hexagonal GaN (P63mc) with As substituting for 6.25% of the N atoms (2.7×10²¹ cm⁻³), periodic dopants in the neutral charge state, lattice vectors of the r2SCAN-relaxed undoped host, spin-orbit effects omitted / HSE06 on r2SCAN geometries (remark: not checked against measurements) / doping-induced conduction band edge shift (aligned at the host cores): 0.018 eV / spectral weight retained by the conduction band edge: 86 % / percentage contribution of arsenic to the conduction band minimum (CBM): 0.9 %